DFT results

With optB88-vdW, we obtain for ordered TaPtS₀.₅Se₃.₅ (No. 6) ((001) plane strained biaxially by +1.5%) a mean density of states in a window of roughly ±0.4 eV centred on EF of 0.362 states/eV per atom.